When the aqueous cleavage of the Ti-N bond of Ti(OH)3-NHTi(OH)3 (a cluster model of the oxidised surface of a nitride of Ti) by HCl (3 further explicit waters, etchant at 1 mol/L, its parts already together, a path on which the metal first binds the new group) is calculated with r2SCAN-D4/SMD//B3LYP-D4 (remark: this method missed its lab check; in ωB97M-V/SMD it lies below a neighboring minimum, so is no barrier from that side; includes the metal's uptake of water; the metal may hold too few waters; forms with a further bridge, which can be much lower, were left out), the G_rel of the 1st TS (forming Ti–Cl bond, 25 °C, zero at separated reactants) is -42.6 kJ mol⁻¹.